When CdSiPAs (Cc) is calculated with DFT (r2SCAN), the electron effective mass is 0.35 m_0.
When a 2D sheet of orthorhombic InSbTe3 (Pnma) (number of layers: 3) is calculated with r2SCAN+rVV10+SOC, the electron effective mass is 0.48 m_0.
When rhombohedral magnesium cyanamide (R-3m) is calculated with DFT (PBEsol), the electron effective mass is 0.94 m_0.
We ran DFT (r2SCAN) on rhombohedral OsFrF6 (R-3) (remark: doubtful) and found that its electron effective mass is 6.54 m_0.
We ran MGGAC on trigonal Sn2BO3Cl (P321) and found that its electron effective mass is 1.01 m_0.
When tetragonal Ac2SrS2H4 (I4/mmm) is calculated with DFT (PBEsol), the electron effective mass is 0.76 m_0.
When tetragonal BST50 (P4mm) is calculated with DFT (r2SCAN), the electron effective mass is 0.64 m_0.
We ran DFT (LDA) on monoclinic Ga4In2Te3Se3 (Cm) and found that its electron effective mass is 0.16 m_0.
We ran r2SCAN+rVV10 on KAuCdS2 (P2/c) and found that its electron effective mass is 0.42 m_0.
We ran DFT (PBEsol) on La2OS2 (Cmc21) and found that its electron effective mass is 0.61 m_0.
We ran DFT (PBEsol) on Sr2Na4Se3S (Cm) and found that its electron effective mass is 0.23 m_0.
We ran hybrid DFT (HSE06) on orthorhombic zinc tin phosphide (Fdd2) and found that its electron effective mass is 0.11 m_0.
When monoclinic ordered GaSe0.75S0.25 (C2/m) is calculated with HSE06+D3(BJ) (remark: doubtful), the electron effective mass is 0.47 m_0.
When SrCa3Zn4O8 (Pm) is calculated with DFT (PBEsol), the electron effective mass is 0.33 m_0.
We ran DFT (PBEsol) on monoclinic SnPb3Se2Te2 (Cm) (remark: doubtful: the gap is so narrow that the bands may be inverted) and found that its electron effective mass is 0.10 m_0.
When RbK2Br3 (P-3m1) is calculated with DFT (PBEsol), the electron effective mass is 0.37 m_0.
When rhombohedral Ca3SiN3 (R-3) is calculated with DFT (PBEsol), the electron effective mass is 1.65 m_0.
When monoclinic Al5NAs4 (Cm) is calculated with vdW-DF3-opt2, the electron effective mass is 0.12 m_0.
We ran DFT (r2SCAN) on trigonal Bi2SrBa2 (P-3m1) (remark: doubtful) and found that its electron effective mass is 0.14 m_0.
We ran DFT (LDA) on tetragonal HgMg4SeTe4 (I-4) and found that its electron effective mass is 0.14 m_0.
We ran DFT (LDA) on a 2D sheet of orthorhombic GaInSe3 (Cmc21) (number of layers: 1) and found that its electron effective mass is 0.21 m_0.
We ran r2SCAN-L on tetragonal ScYN2 (I41/amd) and found that its electron effective mass is 0.21 m_0.
When tetragonal Cs4TeHI (I4mm) is calculated with DFT (r2SCAN), the electron effective mass is 0.41 m_0.
When a 2D sheet of monoclinic Mo2WS5Te (Cm) (number of layers: 1) is calculated with rVV10, the electron effective mass is 0.57 m_0.